compound, symmetry, system, theory, remark, formation energy E_f [eV]
Au5In, P2/m, "neutral Au vacancy (site 2 of 3), 36-atom cell, Au-rich", BEEF-vdW, doubtful: it includes the strain energy of another functional's geometry, 0.0
Hg2 S6 Se1 Zn5, P1, "neutral vacancy on the Hg sublattice (VHg) (next to 2 S and 2 Se), 28-atom simulation cell, with respect to the elemental phases", PET-OMat-S (machine-learned potential), -, 1.8